DFT results

| formula | case | theory | remark | core-level Cl 2p3/2 binding energy (from the vacuum level of the adsorbate-free surface, calibrated to one measured line) [eV] |
|---|---|---|---|---|
| bare monoclinic HfO2(-111) | Cl atom (bonded to Hf of the surface) of reacted NbCl5 (split into Cl4Nb (on Hf and O) and Cl (on Hf)), coverage 0.76 per nm² | HSE06 ΔSCF on r2SCAN+rVV10 geometries | its lab check passed, but had no case like this; other products may be lower | 202.63 |
| hydroxyl-terminated alpha-Al₂O₃(0001) with 5.1 terminal and 5.1 bridging OH groups per square nanometer | Cl atom (no bond to the surface; accepting 3 H bonds from O) of reacted HCl (split into Cl (with no bond to the surface) and H (on O)), coverage 0.73 × 10¹⁴ cm⁻² | r2SCAN ΔSCF on r2SCAN+rVV10 geometries | its lab check passed, but had no case like this; other products may be lower | 204.38 |